First-principles data

formula; space group; case; method; remark; result
an O vacancy with added S near the interface of Si4O5N2 on Si(001); -; 0.3 Å into the amorphous Si4O5N2 from interface 1; HISS; "one site in one model; shallow levels aren't counted"; stable charge state throughout the Si band gap 0.00 e
reaction Zn(Me-amd)* → Zn* + Me-amd* on Co(0001); -; Me-amd: N,N'-dimethylacetamidinate; harmonic transition-state theory on r²SCAN+rVV10//rev-vdW-DF2; "the same calculation in rev-vdW-DF2 missed its lab check on barriers; the saddle has no imaginary mode on a rigid slab"; "log₁₀ of the forward rate constant k_f (s⁻¹) at 200 °C 9.8; log₁₀ of the forward rate constant k_f (s⁻¹) at 300 °C 10.1; log₁₀ of the forward rate constant k_f (s⁻¹) at 400 °C 10.3; log10 of the reverse reaction rate per site in s⁻¹ at unit coverages and 300 °C 7.0"
amorphous InZnO_x (In/Zn = 1/2); -; "O atom (bonded to 2 In and 2 Zn; 4.00 Å from the defect) at interstitial H (charge -1; as a hydroxyl; nearest metals Zn at 2.5 Å, Zn at 2.6 Å, Zn at 2.7 Å, Zn at 2.8 Å and Zn at 2.9 Å)"; r2SCAN; "such values missed their lab check; a learned potential made the glass; it may ionize in a larger cell; metals trap two of the electrons, and in HSE06 such forms are almost never as stable as charge +1; includes a lasting rearrangement of the glass"; "¹⁷O C_Q -3.08 MHz; quadrupolar asymmetry parameter η_Q 0.72"
NH3(ads) on Cl-precovered Mo(321) with an Cl areal density of 7.2 × 10^14 cm⁻²; -; 1.11 nm² cell; rev-vdW-DF2; -; "shortest N–Mo bond length between adsorbate and surface 2.29 angstrom; r(N–H) within the adsorbate 1.03 angstrom"
1T-HfSe2 monolayer, free-standing, with adjacent upper-face and lower-face Se vacancies at minimum separation and one Ca atom; -; -; HSE06+rVV10 on r²SCAN+rVV10 geometries; "the same calculation in r2SCAN+rVV10 missed its lab check; may not be converged; the empty opening is metastable"; "transition-state energy relative to the isolated atom, for passage through the sheet -1.32 eV; relative energy of the pass-through transition state (zero: adatom on pristine sheet) 1.77 eV"
otherwise uncovered Si0.5Ge0.5(001)-2×1, commensurate with the silicon lattice at −2.0% strain; -; "reaction CH2* → CH* + H* (decomposition of an adsorbed fragment; the group's H moves to a surface Si atom that is two bonds from its site) bridging the two atoms of one dimer (Si and Si), 2.36 nm² cell"; RPBE//r²SCAN+rVV10; "r2SCAN+rVV10 missed its lab check on barriers; one random arrangement of the alloy"; backward reaction barrier 1.44 eV
C; Fd-3m; aluminum–beryllium defect pair (Al_{C}–Be_{C}), charge +1, spin 1, about C3v symmetry, nucleus: C with 4 C at 1.52 to 1.55 Å, 1.52 Å from the atom with the most spin, mean of 6 alike; r²SCAN on HSE06 geometries; in a test radical the isotropic part was over 25% off the all-electron value; "isotropic HFCC for ¹³C -2.04 MHz; dipolar ¹³C hyperfine coupling constant T (A∥ = a_iso + 2T) 1.81 MHz"
bare (100)-oriented MgO surface; -; ordered monolayer of the alcohol C4H10O (R-OH → RO* + H*, R = butyl, H* on a surface anion), 3.25 molecules per nm², 2 per cell; rev-vdW-DF2; "not checked against measurements; protons moved, so the layer isn't quite the equation's product"; "average reaction energy per adsorbate (uncoated surface and gas as reference, negative = favourable) -1.04 eV; monolayer formation energy per unit area from the uncoated surface and the gas (negative if favourable) -3.4 eV/nm²"
aqueous [Ba(C2O4)(OH)(H2O)6]⁻; -; "distorted dodecahedral, singlet, ligand bound by 1 carboxyl O; ligand, in any protonation state: oxalate"; B3LYP-D4/C-PCM with no outer waters; -; "oxygen–hydrogen bond length for the most positive hydrogen 0.970 angstrom; zero point energy E_ZP 468.3 kJ mol⁻¹; CN(Ba) 8"
amorphous HfO2 with 6.7 OH per nm²; -; "C atom (in C12H29N3Ta; bonded to 2 H, N and C; one of 4 alike) of the adsorbed product of the step O-H* + Ta(NtBu)(NEt2)3 → O-Ta(NtBu)(NEt2)2* + HNEt2, coverage 0.84 per nm²"; r²SCAN on r²SCAN+rVV10 geometries; "one small patch, and a learned potential made the glass; the product may have lower forms"; "C Bader charge (ground state) 0.40 e; atoms-in-molecules (AIM) charge on C with the core vacancy present and its charge counted -0.71 e; Bader electrons gained by the adsorbate upon core-hole creation (overestimates the charge transfer) 0.09; initial-state ΔBE(C 1s) range across like atoms (max − min) 0.66 eV"
F interstitial in amorphous In-Ga-Zn-O (In:Ga:Zn = 1:1:4); -; charge -1, as a fluoride ion, with F bonded to Zn at 2.10 Å, Zn at 2.19 Å, Zn at 2.24 Å, In at 2.49 Å; r2SCAN; a learned potential made the glass; "highest harmonic wavenumber of the defect with the host atoms frozen 295 cm⁻¹; net atomic charge of that F from Bader analysis -0.81 e"
TiN(100) (clean surface); -; C atom (bonded to 3 H and Si) of intact adsorbed SiMeCl3, coverage 0.86 per nm²; r²SCAN ΔSCF on r²SCAN+rVV10 geometries; "not checked against measurements; at best metastable, as a reacted form is lower"; "core-level C 1s binding-energy shift (relative to C bonded to 3 H and Si in gaseous SiMeCl3, after adding the adsorbate-free surface's work function) -3.06 eV; initial-state part of the C 1s shift (relative to C bonded to 3 H and Si in gaseous SiMeCl3, after adding the adsorbate-free surface's work function) -0.89 eV; final-state (screening) part of the C 1s shift (relative to C bonded to 3 H and Si in gaseous SiMeCl3, after adding the adsorbate-free surface's work function) -2.17 eV"
the gas-phase ligand exchange Ta((CH3)3CN)(N(CH3)2)3 + SiH2Cl2 → Ta((CH3)3CN)(N(CH3)2)2Cl + SiH2ClN(CH3)2; -; -; ωB97X-D3(BJ); -; "entropy change of the reaction at 298 K and 1 bar 14.0 J/(mol K); ΔZPE of reaction 4.0 kJ mol⁻¹"
amorphous InGaZnO4; -; "O atom (bonded to 2 In and 2 Zn; 2.69 Å from the defect) at an O vacancy with one H 2.3 Å away (charge -1; as H on metal; the missing O was bonded to 1 In and 2 Ga; the metals nearest to the vacant site are Ga at 1.5 Å, Zn at 1.6 Å, Zn at 2.3 Å, Ga at 2.5 Å and Ga at 3.0 Å)"; LAK on r²SCAN geometries; "such values missed their lab check; a learned potential made the glass; metals trap two of the electrons, and in HSE06 such forms are almost never as stable as charge +1"; ¹⁷O C_Q 2.32 MHz
gas-phase formation of Sn(CH3CH2O)(CH3)3 and CH4 from Sn(CH3)4 and CH3CH2OH by protonolysis; -; -; PBE0-D3(BJ)//ωB97X-D3(BJ); -; H(products) − H(reactants) at 298 K -50.6 kJ mol⁻¹
MoO2Br2(a) → MoOBr2(a) + O(a) on Si-terminated t-MoSi2(112) predosed to a coverage of 5.6 I atoms/nm²; -; 1.24 nm² cell; optB88-vdW//rev-vdW-DF2; "the same calculation in rev-vdW-DF2 missed its lab check on clean surfaces' barriers; the barrier may be too high, as the path starts above the reactants' lowest state; the surface itself rearranges; the layer rearranges into a higher form than its reference, and a lower one may exist; the search may have missed a lower arrangement of the layer"; "apparent activation barrier, referenced to the gas-phase reactant -1.10 eV; TS energy shift, covered minus clean surface, gas-referenced 1.63 eV"
a CuInP2S6-type monolayer of CuAlP2Se6; -; in a form that is antipolar, with alternate rows of cells reversed, on the polar form's lattice; LDA; not checked against measurements; ΔE relative to the polar state -76.9 meV per 10-atom cell
decomposition of SiH2I2* to SiHI2* + H* over silicon-terminated NiSi2(111) with preadsorbed nickel (15.6 atoms/nm²); -; 1.15 nm² cell; harmonic transition-state theory on rev-vdW-DF2; this method missed its lab check on clean surfaces' barriers; "log10 of the reverse reaction rate per site in s⁻¹ at unit coverages and 300 °C 13.1; log10 γ at 300 °C, γ = reaction probability per gas-surface collision 0.0"
bare Pt(111) slab; -; "Si atom (in C5H16NSi2; bonded to N and 3 C) of reacted SiMe3(NHSiMe3) (split into C5H16NSi2 (on Pt) and CH3 (on Pt)), coverage 0.94 per nm²"; r²SCAN on r²SCAN+rVV10 geometries; other products may be lower; "Si Bader charge (ground state) 2.85 e; atoms-in-molecules (AIM) charge on Si with the core vacancy present and its charge counted 2.11 e; Bader electrons gained by the adsorbate upon core-hole creation (overestimates the charge transfer) 0.52"
Ta; Im-3m; Se on Ta's site at the coherent twin boundary on (112), after sliding sideways from the ideal structure; RPBE on r²SCAN geometries; "not checked against measurements; the reference site may not be converged"; "segregation energy at the site closest to the fault plane (negative = bound) -0.198 eV; E_seg at the most stable site near the fault, negative for binding -0.334 eV"
bare rutile TiO2(110); -; "reaction Si2Cl6 → SiCl3* + SiCl3* (dissociative adsorption; SiCl3 = trichlorosilyl), 1.15 nm² cell"; RPBE//r²SCAN+rVV10; "not checked against measurements; sensitive to the slab's thickness"; product energy referenced to the separated reactants 0.74 eV
(10-10) α-quartz SiO2 bearing 7.6 vicinal OH groups per nm²; -; etch step (*O)3SiF + H2O(g) → (*O)2SiF(OH) + *OH (H2O breaking the Si-O back bond), 1.31 nm² cell; r²SCAN+rVV10; -; change in the slab's outward dipole per simulation cell from the unreacted surface to the products before desorption 0.09 e Å
4H-SiC; P6_3mc; arsenic–vacancy defect pair (As_{Si}–V_{Si}), on the quasi-cubic site of Si and the quasi-cubic site of Si, net spin 2 μB at charge -1 and 1 μB at charge -2; HSE06; "the spin is unsure; such values missed their lab check"; "PL band width W(0 K) for electron capture by the -1 state 0.36 eV; 0 K emission peak width (FWHM) for capture of a VBM hole by the -2 charge state 0.37 eV"
Ge; -; carbon–nitrogen defect pair (C_{Ge}–N_{Ge}), at the measured lattice, charge -3, C1 symmetry, local vibrational mode: the 2nd highest of 5, an asymmetric Ge-C-Ge stretch; r2SCAN; -; "proportion of the vibrational mode's kinetic energy localised on the carbon of the defect 0.87; proportion of the vibrational mode's kinetic energy localised on the nitrogen of the defect 0.07; kinetic energy distribution (KED) fraction for one germanium atom 2.05 Å from the defect's carbon 0.04; displacement angle θ relative to ⟨111⟩ (defect C) 18 °"